First-principles data

crystal, symmetry, case, theory, remark, E_form [eV per atom]
YLa₃O₆, "Cm, monoclinic", -, r²SCAN, -, -3.77
Pb₂CdTe₃, "C2, monoclinic", -, GGA-PBEsol, -, -0.31
NaLiPNbS₆, "R3, rhombohedral", -, GGA-PBE, -, -0.64
NbTaZr₂N₄, "Pmm2, orthorhombic", -, GGA-PBEsol, -, -1.61
TiZr₂Nb₂N₅, "R3̄m, rhombohedral", -, WC, -, -1.87
KLiTa2O6, Pmm2, -, GGA-PBEsol, -, -2.73
ZrTi3O8, P1, -, AM05, doubtful: it includes the strain energy of another functional's geometry, -3.09
Ga₃Mn₅, "P6₃/mcm, hexagonal", -, WC, doubtful: it includes the strain energy of another functional's geometry, 0.01
NaAg2SbTe4, I-42m, -, GGA-PBE, doubtful: it includes the strain energy of another functional's geometry, -0.18
Ni₃Co₃FePd, "P4mm, tetragonal", -, GGA-PBEsol, -, 0.01
Ba2PbSnO6, Fm-3m, -, WC, -, -2.02
Co2Pd2SiGe, P3m1, -, GGA-PBEsol, -, -0.34
SnHfSr₂O₆, "P4/mmm, tetragonal", -, GGA-PBEsol, -, -2.90
ZnCaF₄, "P4/mmm, tetragonal", -, PET-MAD-S 1.6 (machine-learned potential), -, -3.34
WMoSe2Te2, P-6m2, -, MACE-MPA-0+D3(BJ) (machine-learned potential), -, -0.37
AlInO₃, "Cm, monoclinic", -, PW91, doubtful: it includes the strain energy of another functional's geometry, -2.17
ordered Ga₀.₇₅Al₀.₂₅N, "Cm, monoclinic", -, PET-OMat-S (machine-learned potential), -, -0.75
In₂Ag₉Au, "Cmmm, orthorhombic", -, DFT-LDA, doubtful: it includes the strain energy of another functional's geometry, 0.00
In2Ga2PBi3, Pmm2, -, PET-MAD-S 1.6 (machine-learned potential), -, -0.09
CaBa₃P₂O, "P4/mmm, tetragonal", -, GGA-PBE, -, -1.27
TaTe₄ (tantalum tetratelluride), "P4/mcc, tetragonal", -, GGA-PBE, -, -0.25
NbBiCs₄Cl₁₂, "P3̄m1, trigonal", -, DFT-LDA, doubtful: it includes the strain energy of another functional's geometry, -1.74
AlBN₂, "P6̄m2, hexagonal", -, DFT-LDA, doubtful: it includes the strain energy of another functional's geometry, -0.73
AuTi₃C, "Pm3̄m, cubic", -, GGA-PBE, -, -0.66
SnCuO₂, -, free-standing 2D crystal, GGA-PBEsol, -, -0.83
Fe₂Li₃F₇, "C2/c, monoclinic", -, PBE+U, -, -2.86
Zn₂GeSiN₄, "Pc, monoclinic", -, SevenNet-0 (machine-learned potential), -, -0.53
HfVP2, Imm2, -, GGA-PBE, -, -0.92
Ga₂In₄P₃As₃, "Cm, monoclinic", -, DFT-LDA, -, -0.24
Co₃Dy₂Si₅, "C2/c, monoclinic", -, GGA-PBE, -, -0.78
ordered In₀.₅Al₀.₅N, "Pmc2₁, orthorhombic", -, PBE+D3, doubtful: it includes the strain energy of another functional's geometry, -0.82
ZnMg₃Si₄As₈, "P1, triclinic", -, GGA-PBEsol, -, -0.24